DFT results

formula	space group	system	method	remark	result
Si₃N₄	P6₃/m	β-Si3N4-type structure, in compression along [0001], other stresses relaxed	r²SCAN	-	length of the most stretched Si–N bond at 0% compressive strain 1.729 angstrom; length of the most stretched Si–N bond at 0.8% compressive strain 1.729 angstrom; length of the most stretched Si–N bond at 2% compressive strain 1.729 angstrom; length of the most stretched Si–N bond at 4% compressive strain 1.729 angstrom; length of the most stretched Si–N bond at 6% compressive strain 1.729 angstrom; length of the most stretched Si–N bond at 8% compressive strain 1.728 angstrom
wurtzite ZnO	-	C-for-O substitution, neutral, 2 unpaired electrons, 1e20 defects/cm³	PBEsol (partly with r2SCAN force constants) + T-matrix and Boltzmann transport	the same calculation in r2SCAN missed its lab check; leaves out scattering by the defect's spin or reorientation; the change in the bonds probably reaches beyond the atoms calculated; from a small supercell, whose images affect the defect strongly; the longest shear waves are probably too slow	mean phonon-defect scattering rate at 0.5 THz (mass perturbation only) 4.6e-05 ns⁻¹; mean phonon-defect scattering rate at 1 THz (mass perturbation only) 0.00065 ns⁻¹